First-principles data

Si: the Si(001) surface with 1 C, 2 Si and 2 H added, structure 643c9d by PBEsol => relative energy (starting structure = 0) 0.06 eV